Computed values

According to hybrid DFT (HSE06), v<sub>Al</sub><sup>0</sup> (next to 4 P) in Al<sub>8</sub>NP<sub>7</sub> (P-4m2) (64-site supercell, all Δμ = 0 relative to the elemental phases) (remark: doubtful: it includes the strain energy of another functional's geometry) has an E<sub>f</sub> of 6.0 eV.

At the DFT (r2SCAN) level, the (100) facet of Zn<sub>4</sub>O<sub>3</sub>S (I-42m) (9.6 Å thick film) shows an ionization energy of 4.9 eV.

At the WC level, the (100) facet of La<sub>3</sub>CoBi (I4/mcm) (14.9 Å thick film) shows a work function of 1.3 eV.

At the DFT (r2SCAN) level, Tl<sub>Ga</sub> in VGa<sub>2</sub>Al<sub>8</sub> (P-1) (1 in every 6 substituted) shows a length of lattice vector a of 3.848 Å, a unit cell dimension b of 6.591 Å, a c lattice constant of 7.368 Å, an average distance from the dopant site to its 12 nearest neighbors of 2.954 Å and a ΔV/V (per-atom volumes) of 2.327 %.

At the MS0 level, the (11-20) facet of LiCrSe<sub>2</sub> (P-3m1) (10.9 Å thick film) shows an ionization energy of 5.4 eV.

At the rVV10 level, a two-dimensional structure of ordered Hf<sub>0.75</sub>Ti<sub>0.25</sub>Te<sub>2</sub> (R-3m) (number of layers: 3) shows an energy of cleavage of 0.4 J/m^2.

According to HISS, Cl<sub>F</sub> (site 1 of 2) in In<sub>2</sub>TiF<sub>6</sub> (C2/m) (1 in every 18 substituted) has a calculated maximum gap around the Fermi energy of 2.453 eV and a calculated HOMO-LUMO gap of 2.453 eV.

According to DFT (r2SCAN), the (010) facet of LaCo<sub>2</sub>Zn<sub>5</sub> (Immm) (10.8 Å thick film) has a γ<sub>surf</sub> of 1.3 J/m^2.

According to HSE12, the (001) facet of LaFeF<sub>6</sub> (Fm-3m) (12.8 Å thick film) has a maximum local spin moment of 4.416 μ_B.

At the HISS level, the (110) surface of Nb5Ru (P4/mmm) (6.8 Å film) (remark: doubtful: it includes the strain energy of another functional's geometry) shows a γ<sub>surf</sub> of 2.7 J/m^2.

At the DFT (r2SCAN) level, As<sub>Te</sub> (next to 4 Cd) in ordered Cd<sub>0.6</sub>Hg<sub>0.4</sub>Te (Cm) (1 in every 15 substituted) shows a length of lattice vector a of 7.977 Å, a unit cell dimension b of 23.07 Å, a c lattice constant of 4.607 Å, an average distance from the dopant site to its 4 nearest neighbors of 2.589 Å and a ΔV/V (per-atom volumes) of -1.759 %.

According to GW (G0W0 from r2SCAN), Al3BP4 (Cm) has a calculated E<sub>g</sub> of 2.1 eV.

According to PET-MAD-S 1.6 (machine-learned potential), Pd substituting for Ru in LaRu2Ga2 (I4/mmm) (1 in 10) has a substitution energy of -1.3 eV.

According to PET-OMat-S (machine-learned potential), Ni<sub>Co</sub> in Sc<sub>3</sub>CoIn (P6<sub>3</sub>/mmc) (1 in every 6 substituted) has a substitution energy of -0.1 eV.

According to DFT (r2SCAN), the (110) facet of W<sub>4</sub>Mo<sub>5</sub> (I4/mmm) (20.0 Å thick film) has a work function of 4.6 eV.

According to DFT (r2SCAN), In<sub>Si</sub> in SrPdAuSi<sub>2</sub> (I-4m2) (1 in every 10 substituted) has a length of lattice vector a of 4.433 Å, a c lattice constant of 10.02 Å, an average distance from the dopant site to its 5 nearest neighbors of 2.788 Å and a ΔV/V (per-atom volumes) of 3.098 %.